First-principles data

Ba$_{4}$Bi$_{3}$O$_{10}$(105) (I4/mmm, No. 139), a half layer of Ba$_{2}$O termination above O | r²SCAN | surface energy 0.6 J/m2
SrCaZnSb2 (Cmc21), (010) surface, ending in Sr over Sb | r2SCAN+rVV10 | surface energy 0.8 J/m2
BaRhN(101) (P4$_{2}$/mmc, No. 131), a half layer of Rh termination above Ba | r²SCAN | surface energy 1.0 J/m2
Ba2ReO5 (Pnma), (101) surface, ending in 2 O over Ba | r²SCAN | surface energy 0.5 J/m2
SrCuTeF (P4/nmm), (102) surface, ending in CuF over Te | r²SCAN | surface energy 0.4 J/m2
orthorhombic NdNi₂In (Pmma), (1 0 0)-oriented surface, top layer a half-occupied layer of Ni, then NdNiIn | r²SCAN | surface energy 1.4 J/m2
Ag2SnTeSe2 (Cmc21), (110) surface, ending in AgSnTeSe over Ag | r2SCAN+rVV10 | surface energy 0.4 J/m2
BaMg$_{2}$F$_{6}$(101) (P4/mmm, No. 123), a half layer of F termination above F and MgF | r²SCAN | surface energy 0.5 J/m2
SrYPd$_{4}$In$_{2}$(0001) (P$\bar{6}$m2, No. 187), a half layer of Sr termination above Pd | r²SCAN | surface energy 0.9 J/m2
Mg$_{2}$CdS$_{3}$(100) (Fdd2, No. 43), Mg$_{2}$CdS$_{3}$ termination above Mg$_{2}$CdS$_{3}$ | r²SCAN | surface energy 0.6 J/m2
V2Te2O9 (Fdd2), (010) surface, ending in O over O and V | r²SCAN | surface energy 0.4 J/m2
NbPd$_{3}$Zn$_{2}$(100) (P4/mmm, No. 123), a half layer of NbZn$_{2}$ termination above 3 Pd | r²SCAN | surface energy 2.0 J/m2